Computed values

- post-reaction complex of the silylation RhCl3 + SiHCl3 → Rh(SiCl3)Cl2 + HCl in the gas phase, S = 0: ωB97X-D3(BJ) Rh-Cl distance (bond that the reaction breaks) 2.44 Å, Rh-Cl Mayer bond order (bond that the reaction breaks) 0.50, H-Si distance (bond that the reaction breaks) 3.65 Å, H-Si Mayer bond order (bond that the reaction breaks) 0.00, Rh-Si distance (bond that the reaction forms) 2.21 Å, Rh-Si Mayer bond order (bond that the reaction forms) 1.07
- precursor complex for the gas-phase RhCl(CO)2 + SiHCl → Rh(SiHCl2)(CO)2 insertion, S = 0: ωB97X-D3(BJ) Rh-Cl distance (bond that the reaction breaks) 2.37 Å, Rh-Cl Mayer bond order (bond that the reaction breaks) 0.44, Rh-Si distance (bond that the reaction forms) 2.79 Å, Rh-Si Mayer bond order (bond that the reaction forms) 0.27, Si-Cl distance (bond that the reaction forms) 2.24 Å, Si-Cl Mayer bond order (bond that the reaction forms) 0.80
- gas-phase reaction RhCl(CO)2 + CH3CH2OH → Rh(CH3CH2O)(CO)2 + HCl: ωB97X-D3(BJ) Rh-Cl distance (reacting bond in the first reactant) 2.24 Å, Rh-Cl Mayer bond order (reacting bond in the first reactant) 0.84, Hirshfeld charge on the Rh in the first reactant 0.27 e, H-O distance (reacting bond in the second reactant) 0.96 Å, H-O Mayer bond order (reacting bond in the second reactant) 0.98
- vapor-phase conversion of Rh(CH2CHCH2)3 and TiCl4 into Rh(CH2CHCH2)2Cl and Ti(CH2CHCH2)Cl3 by exchange of ligands: ωB97X-D3(BJ) Rh-Cl distance (new bond in the first product) 2.34 Å, Rh-Cl Mayer bond order (new bond in the first product) 0.78, Hirshfeld charge on the Rh in the first product 0.38 e, Ti-C distance (new bond in the second product) 2.15 Å, Ti-C Mayer bond order (new bond in the second product) 1.73, Hirshfeld charge on the Ti in the second product 0.38 e